DFT results

When NbClF3 (space group C2/m) is calculated with r²SCAN+rVV10, the volume is 16.7 Å³/atom. When trigonal Sr2CO4 (space group P-3m1, no. 164) is calculated with r2SCAN meta-GGA, the volume is 12.9 Å³/atom. When orthorhombic NaMn2AsS (space group Amm2, no. 38) is calculated with r2SCAN meta-GGA, the volume is 21.3 Å³/atom. When orthorhombic MnVO4 (space group Imma, no. 74) is calculated with r²SCAN+U, the volume is 11.2 Å³/atom. When orthorhombic antimony sulfochloride (SbSCl) (space group Pmc2_1, no. 26) is calculated with r²SCAN+D4, the volume is 25.8 Å³/atom. When PbFCl-type lanthanum fluoride selenide is calculated with r2SCAN meta-GGA, the volume is 20.6 Å³/atom. When orthorhombic MgZnS2 (space group Pna2_1, no. 33) is calculated with r²SCAN+rVV10, the volume is 20.9 Å³/atom. When cubic CsNaHfF6 (space group F-43m, no. 216) is calculated with HSE06 hybrid DFT, the volume is 19.2 Å³/atom.